Computed values

[GGA-PBEsol] MoN2Sc (Pmm2), on the lattice of VMoN2: density of states N(E) averaged over approximately EF ± 0.2 eV = 0.603 states/eV per atom, mean Fermi velocity ⟨vF⟩ = 2.545 10⁵ m/s